HSE06 run on ordered Mg0.4Hg0.6S0.2Te0.8 [R3m] finished: computed band-gap energy = 0.34 eV
r2SCAN run on WCu2In [P4/mmm], lattice parameters set to WIr2In values finished: ρλ perpendicular to the c-axis = 12.82 10⁻¹⁶ Ω m², bulk resistivity × MFP, c direction = 12.82 10⁻¹⁶ Ω m²
PBEsol run on CuRh3 [I4/mmm] finished: formation energy per atom = 0.05 eV atom⁻¹
LDA run on NaRuF6 [P312] (remark: doubtful) finished: directional harmonic mean hole mass ⟨1/mh*⟩⁻¹ = 5.738 m₀
r2SCAN run on Cd2ZnSe3 [Cc] finished: volume per atom = 26.6 A^3/atom
MACE-MPA-0 (machine-learned potential) run on Cs5AgO2Te [P4/mmm] finished: Voigt–Reuss–Hill shear modulus = 7.80 GPa, E_VRH = 20.52 GPa, second-order elastic constant C11 = 30.79 GPa, second-order elastic constant C12 = 11.64 GPa, second-order elastic constant C13 = 11.38 GPa, second-order elastic constant C33 = 37.24 GPa
RPA@r2SCAN run on Mo8CrW [P-1] finished: formation energy per atom = 0.02 eV atom⁻¹
r2SCAN run on RbMgSb [P4/nmm] (remark: without LO-TO splitting) finished: maximum zone-center phonon frequency (no LO-TO splitting) = 261 1/cm
HSE06 run on Rh3Pd3Zn3In2Ga [Cmm2] (remark: doubtful: the cell and its end members may not have kept one structure) finished: excess enthalpy over a mechanical mixture of P4mm RhPdZnGa and P4mm RhPdZnIn = 16.78 meV/atom
HSE06 run on Pb4CdSTe4 [R-3m] finished: lowest zone-center optical phonon frequency (negative if imaginary) = 23.17 1/cm
N12 run on V3O4 [I4/mmm] (remark: doubtful) finished: DOS within ~0.2 eV of EF = 0.817 states/eV per atom, spin polarization near EF = 30.90 %, max. atomic spin moment ms = 1.399 Bohr magnetons
HSE06 run on ZrCoPtZn [F-43m] finished: net magnetic moment μ = 0.25 μ_B/atom